Simulation summary

Compound & Symmetry & Theory & Calculated E_gap [eV] \\
\hline
Mo3S3Se2Te & Cm & rVV10 & 0.7 \\
Sr2AuAs & R-3m & DFT-HSE06 & 0.9 \\